According to r²SCAN, V3S4 [C2/m] has a density of states N(E) averaged over approximately EF ± 0.2 eV of 0.284 states/eV per atom, a spin polarisation of the electronic states near the Fermi level of 23.52 % and a maximum local spin moment of 1.837 μB.
According to r2SCAN+rVV10, TaPt2Te6 [C2/m] (at 1.5 GPa) has a density of states N(E) averaged over approximately EF ± 0.2 eV of 0.444 states/eV per atom.
At the PW91 level, SnGe [F-43m] (remark: doubtful) shows a density of states N(E) averaged over approximately EF ± 0.2 eV of 0.041 states/eV per atom.
According to GGA-PBEsol, rocksalt columbium carbide has a density of states N(E) averaged over approximately EF ± 0.2 eV of 0.368 states/eV per atom, an average vF of 8.035 10⁵ m/s, an arithmetic mean of the Voigt and Reuss shear moduli of 216.0 GPa, a Young's modulus (Voigt–Reuss–Hill average) of 529.3 GPa, an elastic stiffness coefficient c11 of 707.1 GPa and an elastic stiffness coefficient c12 of 127.6 GPa. As measured, NbC (Fm-3m) has a shear modulus of 182 GPa, a Young's modulus of 580 GPa, a C11 of 620 GPa (rock salt, single crystal) and a C12 of 200 GPa (rock salt, single crystal).
At the GGA-PBEsol level, CuSe [F-43m] shows a density of states N(E) averaged over approximately EF ± 0.2 eV of 0.781 states/eV per atom, an average vF of 5.447 10⁵ m/s, an arithmetic mean of the Voigt and Reuss shear moduli of 9.95 GPa, a Young's modulus (Voigt–Reuss–Hill average) of 28.68 GPa, an elastic stiffness coefficient c11 of 87.13 GPa and an elastic stiffness coefficient c12 of 77.47 GPa.
According to PW91, La₂Au₄GaSb [R3̄m] (+2.4% biaxial strain parallel to (101̄0)) (remark: doubtful) has a density of states N(E) averaged over approximately EF ± 0.2 eV of 0.408 states/eV per atom.
At the MS2 level, Y₄BiAsO₄ [C2/m] (-4.5% uniaxial deformation along [010]) shows a density of states N(E) averaged over approximately EF ± 0.2 eV of 0.134 states/eV per atom, an energy difference ΔE with respect to the unstrained lattice of 11.10 meV/atom and a σ_uniaxial (tensile > 0) of -3.865 GPa.
At the GGA-PBEsol level, CdMnTe₂ [P4/mmm] (at the lattice parameters of CdZnTe₂) shows a density of states N(E) averaged over approximately EF ± 0.2 eV of 0.339 states/eV per atom, an average vF of 6.056 10⁵ m/s, a spin polarisation of the electronic states near the Fermi level of 15.01 % and a maximum local spin moment of 4.086 μB.
According to rSCAN, TaTi₃Si₂Ge₂ [Pmmm] has a density of states N(E) averaged over approximately EF ± 0.2 eV of 0.548 states/eV per atom.
According to GGA-PBE, Nb3Mo3PtAl [Pmm2] (-2% uniaxial strain along [100]) has a density of states N(E) averaged over approximately EF ± 0.2 eV of 1.132 states/eV per atom.
At the GGA-PBEsol level, ZnSn₃ [P6₃/mmc] shows a density of states N(E) averaged over approximately EF ± 0.2 eV of 0.479 states/eV per atom.
According to r²SCAN, niobium hemicarbide (Nb₂C) [P3̄m1] (+2.4% biaxial strain parallel to (0001)) has a density of states N(E) averaged over approximately EF ± 0.2 eV of 0.388 states/eV per atom.
At the r²SCAN level, Ta5Al2C3 [R-3m] (-2% biaxial strain in the (0001) plane) shows a density of states N(E) averaged over approximately EF ± 0.2 eV of 0.140 states/eV per atom, an energy difference ΔE with respect to the unstrained lattice of 17.27 meV/atom and a mean biaxial stress (tension positive) of -10.43 GPa.
According to revTPSS, FeCoMnNi [Pmmm] (+1% uniaxial deformation along [100]) has a density of states N(E) averaged over approximately EF ± 0.2 eV of 1.239 states/eV per atom, an average vF of 2.754 10⁵ m/s, a spin polarisation of the electronic states near the Fermi level of 30.01 % and a maximum local spin moment of 1.860 μB.
At the rev-vdW-DF2 level, an atomically thin sheet of TaMoSeTe₃ (uniaxial strain εyy = +1%, y in-plane and ⊥ shortest lattice vector) shows a density of states N(E) averaged over approximately EF ± 0.2 eV of 0.763 states/eV per atom, an energy difference ΔE with respect to the unstrained lattice of 0.855 meV/atom and a σ2D (uniaxial, tensile positive) of 0.754 N/m.
At the revTPSS level, CoNiSi₄ [R3̄m] shows a density of states N(E) averaged over approximately EF ± 0.2 eV of 0.184 states/eV per atom.
At the GGA-PBE level, ordered Ta₀.₅Nb₀.₅C [P6̄m2] (+3% uniaxial deformation along [112̄0]) shows a density of states N(E) averaged over approximately EF ± 0.2 eV of 0.441 states/eV per atom, an average vF of 5.986 10⁵ m/s and a σ_uniaxial (tensile > 0) of 2.817 GPa.
At the GGA-PBE level, LiFe₂ZnAs₂ [P4mm] (uniaxial ε_[001] = +2%, ε⊥ = 0) shows a density of states N(E) averaged over approximately EF ± 0.2 eV of 0.596 states/eV per atom, an energy difference ΔE with respect to the unstrained lattice of 3.167 meV/atom and a σ_uniaxial (tensile > 0) of 3.265 GPa.
According to GGA-PBEsol, an atomically thin sheet of HfVSe₄ (biaxially strained in plane by +4%) has a density of states N(E) averaged over approximately EF ± 0.2 eV of 0.547 states/eV per atom, a spin polarisation of the electronic states near the Fermi level of 86.49 %, a maximum local spin moment of 1.208 μB, an energy difference ΔE with respect to the unstrained lattice of 26.62 meV/atom and a mean in-plane 2D stress (positive = tensile) of 2.763 N/m.
At the LDA level, ReSSe [R3m] shows a density of states N(E) averaged over approximately EF ± 0.2 eV of 0.704 states/eV per atom and an average vF of 3.471 10⁵ m/s.
At the GGA-PBE level, HfCr2N3 [I4/mmm] shows a density of states N(E) averaged over approximately EF ± 0.2 eV of 0.307 states/eV per atom, a spin polarisation of the electronic states near the Fermi level of 19.72 % and a maximum local spin moment of 2.568 μB.
According to GGA-PBE, VTiSi2 [Pmmm] has a density of states N(E) averaged over approximately EF ± 0.2 eV of 0.698 states/eV per atom, an average vF of 3.629 10⁵ m/s, an arithmetic mean of the Voigt and Reuss shear moduli of 55.99 GPa, a Young's modulus (Voigt–Reuss–Hill average) of 148.9 GPa, a Hill-averaged Poisson ratio of 0.330 and a polycrystalline longitudinal sound velocity of 6.880 km/s.
At the AM05 level, Ni₂VSb [Fm3̄m] (at the lattice parameters of Ni₂MnSb) shows a density of states N(E) averaged over approximately EF ± 0.2 eV of 1.042 states/eV per atom, an average vF of 2.006 10⁵ m/s, a spin polarisation of the electronic states near the Fermi level of 59.82 % and a maximum local spin moment of 1.343 μB.
According to r2SCAN+rVV10, ordered Hf₁.₅Zr₁.₅C₂ [P3m1] (at the lattice parameters of Hf₃Ti₃C₄) has a density of states N(E) averaged over approximately EF ± 0.2 eV of 0.198 states/eV per atom.